ThTaN3 [Pnma, No. 62]
functional: r²SCAN
theoretical density: 11.54 g/cm³
decomposition energy ΔEd (compound minus competing phases): -174 meV/atom
E_coh: 7.36 eV atom⁻¹

Ba3HgNb2O9 [P-3m1, No. 164]
functional: r²SCAN
theoretical density: 7.00 g/cm³
decomposition energy ΔEd (compound minus competing phases): 32 meV/atom
E_coh: 5.80 eV atom⁻¹

Li2TiN2 [Pmma]
functional: r²SCAN
theoretical density: 2.81 g/cm³
decomposition energy ΔEd (compound minus competing phases): -10 meV/atom
E_coh: 4.73 eV atom⁻¹

Y3ReC6 [P63/m]
functional: r²SCAN
theoretical density: 5.34 g/cm³
E_coh: 6.76 eV atom⁻¹
total DOS at the Fermi energy: 0.16 per eV per atom